First-principles data

crystal & space group & system & functional & remark & result \\
\hline
C40 NbSi$_2$ & #180 & (0001) slab, d$_{slab}$ = 10.9 Å & PBEsol & - & γ$_{surf}$ 2.54 J m-2 \\
Heusler TiRu2Al & Fm-3m & neutral Al-on-Ru antisite, 32-atom cell, from the pure elements & rev-vdW-DF2 & doubtful: it includes the strain energy of another functional's geometry & formation energy -0.05 eV \\